Simulation summary

formula; space group; case; functional; remark; result
rutile TiO2; -; tungsten in an interstitial position; HSE; "the guest may have taken a host atom's site; this charge state isn't settled"; "nearest-neighbour W–O distance, charge state +6 1.78 Å; nearest-neighbour W–O distance, charge state +4 1.84 Å"
ZrO2; P42/nmc; interstitial W; r²SCAN; this charge state isn't settled; "nearest-neighbour W–O distance, charge state +6 1.86 Å; nearest-neighbour W–O distance, charge state +5 1.96 Å; nearest-neighbour W–O distance, charge state +2 2.12 Å"